Crystal & Space group & Method & Remark & Highest phonon wavenumber at q = 0 (without LO–TO splitting) [cm^-1] \\
\hline
tetragonal Tl$_2$NbO$_3$F & I4mm, tetragonal & vdW-DF2 & without LO-TO splitting & 719 \\
BeMg4Te5 & I-4 & r2SCAN & without LO-TO splitting & 401 \\
monoclinic Pb$_3$Zn$_2$Te$_5$ & Cm, monoclinic & PET-OMat-S (machine-learned potential) & doubtful: it relaxed to a cell whose proportions differ from the given one's by over 8%; without LO-TO splitting & 176 \\
rhombohedral Ru$_3$RhCo$_3$ & R3m, rhombohedral & MACE-MPA-0 (machine-learned potential) & without LO-TO splitting & 223 \\
MoRuCoAl & Pmmm & PBEsol & without LO-TO splitting & 374 \\
NbCrMo6 & P4/mmm & PET-OMat-S (machine-learned potential) & without LO-TO splitting & 266 \\
Ni6In2SnSb & P-6m2 & PET-OMat-S (machine-learned potential) & without LO-TO splitting & 282 \\
monoclinic Ni$_6$AgCu & C2/m, monoclinic & PBEsol & without LO-TO splitting & 286 \\